Crystal; Space group; System; Functional; Strain normal to the (0001) plane [%]
rhombohedral C2 N5 Ti5 V2; R3m, No. 160; (0001) in-plane biaxial strain of -1.5%; GGA-PBE; 1.020